We ran r2SCAN+rVV10 on wz-GaN:Sr,Si with 25% Sr and 25% Si as percentages of all cation sites (no applied stress, one SQS realization with cell contents Ga<sub>24</sub>Sr<sub>12</sub>Si<sub>12</sub>N<sub>48</sub>, uniformly poled (one domain)) and found that its clamped-ion C33 is 372 GPa.